Within r2SCAN+rVV10, interstitial Ni in MgZnSe2 (P-4m2) (an ordered alloy) is found to have a shortest Ni–Se bond length, q = +2 of 2.36 Å and a shortest Ni–Se bond length, q = +1 of 2.28 Å.